Calculated properties

TiN(100) (clean surface), reaction [C4H3S]* + Mo(CO)6 → [C4H3S]Mo(CO)5* + CO at a full inhibitor layer of thiophene (bound by thiophene → C4H3S* + ½ H2; 3.9 per nm²), cell footprint 1.78 nm²; r²SCAN+rVV10 (remark: not checked against measurements; its electronic state is in doubt); energy barrier with respect to the adsorbed state 1.23 eV
bare copper(111), reaction CoCp(CO)2 → Co(C5H5)(CO)* + CO* (CoCp(CO)2 = dicarbonyl(cyclopentadienyl)cobalt), cell footprint 0.88 nm²; rev-vdW-DF2//r²SCAN+rVV10 (remark: r2SCAN+rVV10 missed its lab check on barriers; a structure isn't fully relaxed); energy barrier with respect to the adsorbed state 0.31 eV; energy of the transition state with respect to the separated reactants -0.60 eV
Si(110), with one H on each top Si atom, reaction Si-H* + Hf(MeCp)2Me(OMe) → Si-Hf(MeCp)2(OMe)* + CH4 (Hf(MeCp)2Me(OMe) = methoxo(methyl)bis(methylcyclopentadienyl)hafnium), 1.25 nm² cell; rev-vdW-DF2//r²SCAN+rVV10 (remark: r2SCAN+rVV10 missed its lab check on barriers); energy barrier with respect to the adsorbed state 1.43 eV; energy of the transition state with respect to the separated reactants 0.86 eV
bare noncrystalline HfO₂, reaction Ru(dmbd)(CO)3 → Ru(dmbd)(CO)2* + CO (Ru(dmbd)(CO)3 = tricarbonyl(2,3-dimethylbutadiene)ruthenium), cell footprint 1.19 nm²; HSE06-D3(BJ)//r²SCAN+rVV10 (remark: r2SCAN+rVV10 missed its lab check on barriers; a lower path may exist; one patch of a glass that a learned potential made); energy barrier with respect to the adsorbed state 1.39 eV; energy of the transition state with respect to the separated reactants 0.03 eV
bare ruthenium(0001), reaction C6H17N2Si* → CH2* + C5H15N2Si* at a full inhibitor layer of bis(dimethylamino)dimethylsilane (bound by SiMe2(NMe2)2 → SiC6H17N2* + ½ H2; 1.9 per nm²), cell footprint 1.57 nm²; optB88-vdW//r²SCAN+rVV10 (remark: r2SCAN+rVV10 missed its lab check on layers' densities and losses); barrier height 0.38 eV
β-Si3N4(0001) with 6.0 Si-H and 6.0 NH per nm², reaction Si-H* + Ru(dmbd)(CO)3 → Si-Ru(CO)3(dmbd·H)* (Ru(dmbd)(CO)3 = tricarbonyl(2,3-dimethylbutadiene)ruthenium), 1.50 nm² cell; ωB97M-V//r²SCAN+rVV10 (remark: r2SCAN+rVV10 missed its lab check on barriers); energy barrier with respect to the adsorbed state 2.02 eV; energy of the transition state with respect to the separated reactants 1.31 eV
methyl-terminated amorphous SiO₂ with residual OH (2.8 Si-CH₃ and 1.4 OH per nm²), a model of SiOCH, reaction O-H* + Ir(MeCp)(chd) → O-Ir(chd)* + MeCpH (Ir(MeCp)(chd) = (1,3-cyclohexadiene)(methylcyclopentadienyl)iridium), cell footprint 1.45 nm²; rev-vdW-DF2//r²SCAN+rVV10 (remark: r2SCAN+rVV10 missed its lab check on barriers; one patch of a glass that a learned potential made; the slab may have a lower form); energy barrier with respect to the adsorbed state 1.47 eV; energy of the transition state with respect to the separated reactants 0.77 eV
bare molybdenum(110), reaction C9H13O3Si* + H2 → SiPh(OMe)3 + H* at a full inhibitor layer of trimethoxy(phenyl)silane (bound by SiPh(OMe)3 → SiC9H13O3* + ½ H2; 1.3 per nm²), cell footprint 1.54 nm²; RPBE//r²SCAN+rVV10 (remark: r2SCAN+rVV10 missed its lab check on layers' densities and losses; a barrierless path may exist); energy barrier with respect to the adsorbed state 0.30 eV; energy of the transition state with respect to the separated reactants 0.28 eV; largest barrier from a minimum on the path itself 1.36 eV
Ge(100)-(2×1), with one H on each dimer atom, reaction B2H6 → B2H5* + H* (with further changes of bonds), 1.28 nm² cell; rev-vdW-DF2//r²SCAN+rVV10 (remark: r2SCAN+rVV10 missed its lab check on barriers; a lower path may exist); energy barrier with respect to the adsorbed state 2.59 eV; energy of the transition state with respect to the separated reactants 2.39 eV
amorphous Al2O3 with 7.2 OH per nm², reaction [C2H3O2]* + MoO2(acac)2 → acac* + [C2H3O2]MoO2(acac)* (MoO2(acac)2 = bis(acetylacetonato)dioxomolybdenum) at a full inhibitor layer of acetic acid (bound by AcOH + OH* → C2H3O2* + H2O; 5.4 per nm²), 1.11 nm² cell; optB88-vdW//r²SCAN+rVV10 (remark: not checked against measurements; a higher saddle may lie on the way; crowded by its periodic images; from a constrained structure, not a true saddle; one patch of a glass that a learned potential made; the reference layer relaxed to a lower form; the slab has a lower form); energy barrier with respect to the adsorbed state 2.80 eV
bare W(110), reaction C8H20NSi* → CH2* + C7H18NSi* at a full inhibitor layer of (tert-butyl)(dimethylamino)dimethylsilane (bound by SiMe2(tBu)(NMe2) → SiC8H20N* + ½ H2; 2.0 per nm²), 1.48 nm² cell; rev-vdW-DF2//r²SCAN+rVV10 (remark: r2SCAN+rVV10 missed its lab check on layers' densities and losses); barrier height 0.45 eV
a-Ta₂O₅, 4.7 OH·nm⁻², with O-Ru(C₅H₅)(CO)₂* from CpRu(CO)2Et (O-H* + RuCpEt(CO)2 → O-Ru(C₅H₅)(CO)₂* + C₂H₆), reaction Ru(C5H5)(CO)2* + H2 → RuH(CO)2* + CpH, cell footprint 1.27 nm²; HSE06-D3(BJ)//r²SCAN+rVV10 (remark: not checked against measurements; a higher saddle may lie on the way; one patch of a glass that a learned potential made; the slab has a lower form); energy barrier with respect to the adsorbed state 1.29 eV; energy of the transition state with respect to the separated reactants 1.19 eV
amorphous MoO₃, OH coverage 4.1 nm⁻² (native MoOx model), reaction Hf(MeCp)2Me2 → C14H19Hf* + H* (by C-H scission; Hf(MeCp)2Me2 = dimethylbis(methylcyclopentadienyl)hafnium), cell footprint 1.46 nm²; r²SCAN+rVV10 (remark: this method missed its lab check on barriers; a higher saddle may lie on the way; an unconfirmed saddle; one patch of a glass that a learned potential made); energy barrier with respect to the adsorbed state 1.79 eV; energy of the transition state with respect to the separated reactants 0.80 eV
θ-TaN(0001) (full NH layer at the lattice positions of the next N), reaction N-H* + MoO2Cl2 → N-MoO2Cl* + HCl, cell footprint 0.89 nm²; r²SCAN+rVV10 (remark: this method missed its lab check on barriers; crowded by its periodic images; its electronic state is in doubt; the adsorbed molecule is an ion); energy barrier with respect to the adsorbed state 1.07 eV
amorphous Si₂N₂O slab bearing NH₂ (1.7 nm⁻²), OH (3.4 nm⁻²) and NH (3.4 nm⁻²), reaction O-H* + Hf(MeCp)2Me(OMe) → O-Hf(MeCp)2Me* + MeOH (Hf(MeCp)2Me(OMe) = methoxo(methyl)bis(methylcyclopentadienyl)hafnium), cell footprint 1.18 nm²; rev-vdW-DF2//r²SCAN+rVV10 (remark: r2SCAN+rVV10 missed its lab check on barriers; its edge-sharing tetrahedra may be unusually reactive; one patch of a glass that a learned potential made; the slab has a lower form); energy barrier with respect to the adsorbed state 0.66 eV; energy of the transition state with respect to the separated reactants -0.38 eV
bare Pt(111), reaction C6H15O3Si* → C6H14O3Si + H* at a full inhibitor layer of trimethoxy(propyl)silane (bound by Si(nPr)(OMe)3 → SiC6H15O3* + ½ H2; 1.8 per nm²), 1.67 nm² cell; optB88-vdW//r²SCAN+rVV10 (remark: r2SCAN+rVV10 missed its lab check on layers' densities and losses); barrier height 0.79 eV; reaction energy before product desorption 0.42 eV; reaction energy to the separated products 1.99 eV; by-product desorption energy 1.57 eV